a shorted capacitor of polar (Pca21) Hf0.5Zr0.5O2 (001) between O-ended IrO2(100) electrodes, 8 cation planes thick, ordered alloy, rutile IrO2 strained to fit the film, abrupt single-domain model, polarization counted from cubic fluorite, with 1 O removed for each outermost cation at its top interface, polarized away from the top interface, at the interface that the polarization points away from by r2SCAN+rVV10 (remark: not checked against measurements; an electrode reconstructed) -> density of atomic contacts across the interface between film-side Zr and electrode-side Ir 7.6 per nm², shortest contact distance between film Zr and electrode Ir atoms 2.70 Å, mean interfacial bond length between film Zr and electrode Ir 3.14 Å, density of atomic contacts across the interface between film-side Hf and electrode-side Ir 6.3 per nm², shortest contact distance between film Hf and electrode Ir atoms 2.74 Å, mean interfacial bond length between film Hf and electrode Ir 3.06 Å